Calculated properties

Crystal & System & Method & Remark & Result \\
\hline
Si2H6 on Si-terminated MnP-type RhSi(011) (cell axes b < a < c) pre-covered with 12.6 Si/nm² & 1.58 nm² cell & r2SCAN+rVV10//rev-vdW-DF2 & the same calculation in rev-vdW-DF2 missed its lab check on clean surfaces; the search may have missed a lower arrangement of the layer & adsorption energy (negative if bound) -0.42 eV \\
MoCl5 adsorbed on bare GaN(10-10) & coverage 1.01 per nm², intact & HSE06-D3//r2SCAN+rVV10 & not checked against measurements; partly dissociated, with a bond stretched by over 18%; at best metastable, as a reacted form is lower in r2SCAN+rVV10 & adsorption energy (negative if bound) -5.09 eV \\
MoOF4 adsorbed on Mo(110) precovered with 10.7 Si per nm² & 1.12 nm² cell & r2SCAN+rVV10//rev-vdW-DF2 & the same calculation in rev-vdW-DF2 missed its lab check on clean surfaces & adsorption energy (negative if bound) -1.21 eV \\
atomic I adsorbed on Rh(111) precovered with 1.9 acac per nm² & 1.57 nm² cell, acac: acetylacetonate & optB88-vdW//rev-vdW-DF2 & the same calculation in rev-vdW-DF2 missed its lab check on clean surfaces & adsorption energy (negative if bound) -3.33 eV \\
IrCl(CO)3 adsorbed on Si-terminated IrSi(011) (axes b < a < c) precovered with 7.6 Si per nm² & 1.57 nm² cell & rev-vdW-DF2 & this method missed its lab check on clean surfaces; an adsorbed state may be short-lived; it may split as it lands & adsorption energy (negative if bound) -2.90 eV; change in adsorption energy from the clean surface (positive if weaker) 0.06 eV \\
amorphous HfO2 with 6.7 F per nm², with adsorbed AsH3 & coverage 0.84 per nm², intact & r2SCAN+rVV10 & not checked against measurements; one small patch, and a learned potential made the glass; the surface is metastable, as it has a lower form; a bond of the surface opens & adsorption energy (negative if bound) -0.72 eV \\
Ir(Me-amd)(CO)2 adsorbed on Ir(111) precovered with 23.6 B per nm² & 1.61 nm² cell, Me-amd: N,N'-dimethylacetamidinate & optB88-vdW//rev-vdW-DF2 & the same calculation in rev-vdW-DF2 missed its lab check on clean surfaces; the surface itself rearranges; the layer rearranges into a higher form than its reference, and a lower one may exist; the search may have missed a lower arrangement of the layer & adsorption energy (negative if bound) -3.14 eV; change in adsorption energy from the clean surface (positive if weaker) 0.21 eV \\
SnCl4 on Si(111) terminated by one H atom per surface Si atom & coverage 0.87 per nm², intact & HSE06-D3//r2SCAN+rVV10 & not checked against measurements & adsorption energy (negative if bound) -0.49 eV \\
chd adsorbed on Ru(0001) precovered with 1.3 dmpd per nm² & 1.59 nm² cell, chd: 1,3-cyclohexadiene, dmpd: 2,4-dimethylpentadienyl & r2SCAN+rVV10//rev-vdW-DF2 & the same calculation in rev-vdW-DF2 missed its lab check on clean surfaces & adsorption energy (negative if bound) -2.47 eV \\
EtSH adsorbed on bare β-Si3N4(10-10) & coverage 0.76 per nm², intact & ωB97M-V//r2SCAN+rVV10 & not checked against measurements & adsorption energy (negative if bound) -1.81 eV \\
Si2H6/Si-terminated TaSi2(10-12) with an F precoverage of 15.7 nm⁻² & 1.53 nm² cell & RPBE//rev-vdW-DF2 & the same calculation in rev-vdW-DF2 missed its lab check on clean surfaces; the surface itself rearranges; the layer rearranges into a lower form than its reference; it may split as it lands; the layer has a lower arrangement that the search missed; the search may have missed a lower arrangement of the layer; may include a further rebuilding of the surface & adsorption energy (negative if bound) 0.30 eV \\
CH4 adsorbed on Ge(111), with one H on each top Ge atom & coverage 0.80 per nm², intact & ωB97M-V//r2SCAN+rVV10 & not checked against measurements & adsorption energy (negative if bound) -0.11 eV \\
CH3 adsorbed on Al-terminated RuAl(100) precovered with 3.1 (Cp) per nm² & 1.61 nm² cell & r2SCAN+rVV10//rev-vdW-DF2 & the same calculation in rev-vdW-DF2 missed its lab check on clean surfaces & adsorption energy (negative if bound) -1.83 eV \\
B2H6 on bare wurtzite-structured ZnO(10-10) & coverage 0.75 per nm², intact & ωB97M-V//r2SCAN+rVV10 & not checked against measurements; at best metastable, as a reacted form is lower in r2SCAN+rVV10 & adsorption energy (negative if bound) -0.66 eV \\
Co(acac)3 adsorbed on Co/Si-terminated CoSi(100) precovered with 1.3 acac per nm² & 1.56 nm² cell, acac: acetylacetonate & RPBE//rev-vdW-DF2 & the same calculation in rev-vdW-DF2 missed its lab check on clean surfaces & adsorption energy (negative if bound) 0.41 eV \\
TaCl5 adsorbate on 4H-SiC(0001) with a complete Si–H termination layer & coverage 1.02 per nm², intact & HSE06-D3//r2SCAN+rVV10 & not checked against measurements & adsorption energy (negative if bound) -0.55 eV \\
HCHO on aluminum-terminated D0₂₃-structured ZrAl3(110) & - & RPBE//rev-vdW-DF2 & the same calculation in rev-vdW-DF2 missed its lab check & adsorption energy (negative if bound) -1.34 eV; formation energy (against CH4(g), H2O(g) and H2(g)) 1.03 eV \\
N(CH3)3/Ni2Al3(10-11) (Al-terminated) & - & rev-vdW-DF2 & this method missed its lab check & adsorption energy (negative if bound) -1.11 eV; formation energy (against CH4(g), NH3(g) and H2(g)) 1.52 eV \\
SiH2Cl2 adsorbed on a PtSi(011) slab (axes b < a < c), Si-terminated and precovered with 17.7 Pt per nm² & 1.58 nm² cell & optB88-vdW//rev-vdW-DF2 & the same calculation in rev-vdW-DF2 missed its lab check on clean surfaces; an adsorbed state may be short-lived; it may split as it lands & adsorption energy (negative if bound) -0.72 eV \\
SiH2Cl2/Si-terminated Mo3Si(110) with an Cl precoverage of 8.9 nm⁻² & 1.35 nm² cell & rev-vdW-DF2 & this method missed its lab check on clean surfaces; it may split as it lands & adsorption energy (negative if bound) -0.28 eV \\
SiMe4 adsorbed on bare GaAs(110) & coverage 0.74 per nm², intact & HSE06-D3//r2SCAN+rVV10 & the same calculation in r2SCAN+rVV10 missed its lab check & adsorption energy (negative if bound) -0.63 eV \\
Ti5Si3(0001) (Si/Ti-terminated) with adsorbed Ti(N(CH3)2)2Cl2 & - & rev-vdW-DF2 & this method missed its lab check & adsorption energy (negative if bound) -3.40 eV; formation energy (against Ti(s), CH4(g), NH3(g), HCl(g) and H2(g)) -3.36 eV \\
Co(EtCp)2 adsorbed on Si-terminated CoSi2(111) precovered with 4.0 CH3 per nm² & 1.49 nm² cell & RPBE//rev-vdW-DF2 & the same calculation in rev-vdW-DF2 missed its lab check on clean surfaces; includes a transfer of charge that depends on the cell, and is probably overstated & adsorption energy (negative if bound) 0.31 eV; change in adsorption energy from the clean surface (positive if weaker) 0.88 eV \\
WF6 on a free-standing MoSe2 monolayer & coverage 0.66 per nm², intact & RPBE-D3//r2SCAN+rVV10 & not checked against measurements & adsorption energy (negative if bound) -0.35 eV \\